GeSi$_{5}$ (P2/m, #10), at 3 gigapascals; PBEsol; orientationally averaged effective hole mass (harmonic average) 0.208 m_0
Sc$_{2}$GaAl$_{2}$As$_{5}$ (Imm2, #44); LDA; orientationally averaged effective hole mass (harmonic average) 0.407 m_0
monoclinic NaOH (P2$_{1}$/m, #11), (010) plane strained biaxially by +1.5%; PBEsol (remark: doubtful); orientationally averaged effective hole mass (harmonic average) 1.295 m_0
TiGeSiO6 (P2), -3.6% uniaxial strain along [001]; r2SCAN; orientationally averaged effective hole mass (harmonic average) 2.362 m_0; energy relative to the unstrained structure 5.273 meV atom⁻¹; stress along the uniaxial loading direction (positive for tension) -2.663 GPa
AlSiGeNbO$_{8}$ (I-4m2, #119); optB88-vdW; orientationally averaged effective hole mass (harmonic average) 2.442 m_0
lanarkite-type Pb$_{2}$MoO$_{5}$, under uniaxial strain of -1% in the [010] direction; LAK; orientationally averaged effective hole mass (harmonic average) 1.901 m_0
InTe (C2/m); rSCAN; orientationally averaged effective hole mass (harmonic average) 0.188 m_0 [experiment: InTe (tetragonal, I4/mcm): hole mass = 0.26 m_e]
TiWO$_{5}$ (Pm, #6); PBEsol; orientationally averaged effective hole mass (harmonic average) 1.904 m_0